First-principles data

When the ZnGa<sub>4</sub>As<sub>4</sub>S(11-20) surface in R3m, #160 (6.0 Å film) is calculated with mBEEF, the electron affinity χ is 4.73 eV. We ran r²SCAN+rVV10 on the Na<sub>2</sub>PdH<sub>6</sub>(111) surface in Fm-3m, #225 (4.2 Å film) and found that its electron affinity χ is 1.97 eV. When the (010) surface of CaLaAgSe3 in P21/m (8.3 Å film) is calculated with LDA, the electron affinity χ is 3.94 eV. When a film, in (100) orientation, of K<sub>2</sub>NaScF<sub>6</sub> (about 12 Å thick, with Br for the outermost F) is calculated with HSE06, the electron affinity χ is 2.88 eV.